Calculated properties

Formula & Symmetry & Method & net spin moment [Bohr magnetons per atom] \\
\hline
Ag2MgF5 & Pbcn & DFT (r2SCAN) & 0.12 \\
triclinic Li2 Mo1 O6 U1 & P1 & r2SCAN+U & 0.00 \\
Ag$_4$MgMo$_2$Te$_8$O$_{24}$ & P1, #1 & r2SCAN+U & 0.00 \\
Zn4InSe5 & R3m & r2SCAN+rVV10 & 0.00 \\
Fe$_2$Co & C2/m, #12 & DFT (r2SCAN) & 2.44 \\
C$_{10}$H$_{12}$FeN$_6$O$_2$PdS$_4$ & P$\bar{1}$, #2 & r2SCAN+rVV10 & 0.00 \\
Cs2HgNp3S8 & R3m & r2SCAN+rVV10 & 0.50 \\
Na$_3$HfV$_2$Se$_6$ & C2/m, #12 & DFT (r2SCAN) & 0.00 \\
FrRb(O$_2$)$_2$ & C2/m, #12 & DFT (r2SCAN) & 0.33 \\
CuAu$_2$F$_8$ & P$\bar{1}$, #2 & r2SCAN+U+rVV10 & 0.00 \\
tetragonal BaGd$_2$Mn$_2$O$_7$ & P4$_2$/mnm, #136 & r2SCAN+U & 0.00 \\
Sc$_3$FeC$_3$ & Cmcm, #63 & DFT (r2SCAN) & 0.00 \\